Mo2AuC (space group R3m) was studied in PBEsol, where its Debye temperature from elastic constants equals 358.7 K.
Within HISS, PbZn₄S₂Se₃ (space group R3m, rhombohedral) is found to have a computed energy band gap of 1.39 eV.
Within HSE06, Hg4Zn3Se2Te5 (space group R3m) (+0.8% biaxial strain in the (11-20) plane) is found to have an energy difference ΔE with respect to the unstrained lattice of 1.045 meV atom⁻¹ and an average in-plane stress (tensile positive) of 0.675 GPa.
Within PBEsol, Ni5SiP (space group P4/mmm) (remark: without LO-TO splitting) is found to have a highest Γ-point phonon frequency of 405 1/cm.
Within r²SCANh, ordered In₀.₄Al₀.₆As (space group I4̄m2, tetragonal) (at p = 3 GPa) is found to have a computed smallest direct gap of 2.132 eV.
Within PET-OMAD-S (machine-learned potential), InAl2P2As (space group I-4m2) is found to have a formation energy of -0.39 eV/atom.
Within r²SCAN, Mg₂Sn₂PAs₃ (space group C2, monoclinic) is found to have an a-axis length of 13.24 angstrom, a b of 6.061 angstrom, a unit-cell parameter c of 6.024 angstrom, a density of 4.171 g cm⁻³, a mean nearest-neighbor separation of 2.568 angstrom and a lattice parameter β (conventional cell) of 116.8 deg.
Within TASK, InAl₄P₄As (space group R3m, rhombohedral) (uniaxially strained by +2% along [11̄00], zero transverse strain) is found to have a computed energy band gap of 2.12 eV.